We ran HSE on MgYAgAu [I4/mmm] and found that its calculated bandgap energy is 0.00 eV. When PtAg3 [Pm-3m] is calculated with HSE (remark: doubtful: it includes the strain energy of another functional's geometry), the E_f is -0.02 eV/atom. When LaAlSe2 [P21/m] is calculated with r²SCAN, the εs is 32.3. We ran TM on B19 TiNi [Pmma] and found that its mean density of states in a window of roughly ±0.2 eV centred on EF is 1.082 states/eV per atom and its average vF is 2.735 10⁵ m/s. We ran r²SCAN+D3(BJ) on BeSe [P-3m1] and found that its lattice constant a is 3.638 Å, its lattice constant c is 6.375 Å, its theoretical density is 3.999 g/cc and its ⟨dNN⟩ is 2.221 Å. Experimentally, BeSe (zincblende, F-43m) has a density of 4.32 g/cm³ (calculated density). We ran AM05 on MgBeSe2 [P-4m2] (remark: doubtful: it includes the strain energy of another functional's geometry) and found that its enthalpy of mixing ΔH_mix from the F-43m end members MgSe and BeSe is 74.31 meV atom⁻¹. We ran HSE on Ti5In [P2/m] and found that its volume is 17.7 Å3/atom. When Rb4Li2BiSb [Amm2] (-1.5% uniaxial strain along [001]) is calculated with TPSS, the calculated bandgap energy is 0.71 eV.